At the r2SCAN+rVV10//rev-vdW-DF2 level, CHCCHC* dissociation to 2 CHC* on Ru(10-15) (remark: not checked against measurements) shows a reaction energy at infinite separation of the adsorbed species of -1.12 eV.
According to RPBE//rev-vdW-DF2, the surface reaction CH2CCH_ads → CHCCH_ads + H_ads on single-crystal Mo(321) (remark: not checked against measurements) has a reaction energy at infinite separation of the adsorbed species of -0.42 eV.